First-principles data

dielectric-dependent r2SCAN hybrid on r2SCAN geometries gives interstitial Pd at the perfect screw dislocation in Ge (Fd-3m) (Burgers vector 1/2⟨110⟩, line along ⟨110⟩, core structure: glide set, reconstructed with a double period, one defect per 16.1 Å of line) (remark: the same calculation in r2SCAN missed its lab check in Si; an electronic state is unsure) a defect–dislocation binding energy for q = 0, positive for attraction of 1.19 eV.

dielectric-dependent r2SCAN hybrid on r2SCAN geometries predicts that gallium on the silicon sublattice at the Si-core 30° Shockley partial dislocation in carborundum (SiC) (F-43m, No. 216) (Burgers vector 1/6⟨112⟩, line along ⟨110⟩, glide plane (111), core structure: glide set, with its core atoms paired along the line, one defect per 12.3 Å of line) (remark: the same calculation in r2SCAN missed its lab check in Si) has a defect–dislocation binding energy at midgap E$_F$, q = +1 at the core and q = -1 in the bulk, positive for attraction of 1.10 eV.

HSE06 on r2SCAN geometries predicts that Ta_Si at a 60-degree perfect dislocation in elemental silicon (Si) (Fd-3m, No. 227) (Burgers vector 1/2⟨110⟩, line along ⟨110⟩, glide plane (111), core structure: glide set, with a 5/7 ring and its core atoms paired along the line, one defect per 15.4 Å of line) (remark: the same calculation in r2SCAN missed its lab check) has a defect–dislocation binding energy at midgap E$_F$, q = +1 at the core and q = 0 in the bulk, positive for attraction of 1.84 eV, a defect–dislocation binding energy for q = +1, positive for attraction of 2.05 eV and a defect–dislocation binding energy for q = 0, positive for attraction of 1.72 eV.

r2SCAN predicts that Mn on Ga's site at the As core of the perfect 60° dislocation in gallium monoarsenide (GaAs) (F-43m, No. 216) (Burgers vector 1/2⟨110⟩, line along ⟨110⟩, glide plane (111), core structure: glide set, with a 5/7 ring and a single period, one defect per 16.0 Å of line) (remark: this method missed its lab check in Si; includes the potential of a charged line, which depends on the cell) has a defect–dislocation binding energy for q = -1, positive for attraction of 0.55 eV and a defect–dislocation binding energy for q = +1, positive for attraction of 0.79 eV.

HSE06 on r2SCAN geometries gives Al substituting for C at the Lomer dislocation in carbon (C) (Fd-3m, No. 227) (Burgers vector 1/2⟨110⟩, line along ⟨110⟩, glide plane (001), core structure: 5/7 ring, one defect per 10.1 Å of line) (remark: the same calculation in r2SCAN missed its lab check in Si; the crystal between the cell's cores is strongly sheared) a defect–dislocation binding energy for q = -1, positive for attraction of 6.09 eV and a defect–dislocation binding energy for q = 0, positive for attraction of 6.19 eV.

HSE06 on r2SCAN geometries predicts that O on P's site at the In core of the perfect 60° dislocation in indium monophosphide (InP) (F-43m, No. 216) (Burgers vector 1/2⟨110⟩, line along ⟨110⟩, glide plane (111), core structure: glide set, with a 5/7 ring and a single period, one defect per 16.7 Å of line) (remark: the same calculation in r2SCAN missed its lab check in Si; includes the potential of a charged line, which depends on the cell) has a defect–dislocation binding energy for q = +1, positive for attraction of 0.79 eV.

HSE06 on r2SCAN geometries predicts that Cu on Al's site at the Al core of the 30° Shockley partial in AlAs (F-43m) (Burgers vector 1/6⟨112⟩, line along ⟨110⟩, glide plane (111), core structure: glide set, with its core atoms paired along the line, one defect per 16.1 Å of line) (remark: the same calculation in r2SCAN missed its lab check in Si) has a defect–dislocation binding energy at midgap E$_F$, q = 0 at the core and q = -1 in the bulk, positive for attraction of 1.57 eV and a defect–dislocation binding energy for q = 0, positive for attraction of 2.14 eV.